{"compound": "clean (0001) facet of Ru", "system": "bis(hexafluoroacetylacetonato)copper adsorbed on a full inhibitor layer of aniline (bound by aniline → C6H6N* + ½ H2; 1.9 per nm²), simulation cell cross-section 1.57 nm²", "method": "r²SCAN+rVV10", "shortest copper–ruthenium distance, from the molecule to the surface [angstrom]": 2.80, "shortest oxygen–ruthenium distance, from the molecule to the surface [angstrom]": 2.23, "minimum interatomic distance between Cu of the adsorbed molecule and N of the inhibitor layer [angstrom]": 1.89, "Δz of the precursor's Cu from the undisturbed layer's top heavy atom, positive above it [angstrom]": 0.3, "adsorbate net charge from Bader analysis [e]": -0.93}